Simulation summary

## CsGaSe₂-mC16
r2SCAN, of the electrons alone, at long wavelengths results
birefringence magnitude: 0.251
refr. index: 2.044

## LiTlTe (space group F-43m)
r2SCAN, of the electrons alone results
birefringence magnitude: 0.000
refr. index: 3.715